{"formula": "Pb2SrBaSb2O", "sg": "Imm2", "xc": "r²SCAN", "remark": "doubtful: the cell and its end members may not have kept one structure", "mixing energy relative to BaSr3Sb2O and BaPb3Sb2O in the I4mm structure [meV atom⁻¹]": -38.79}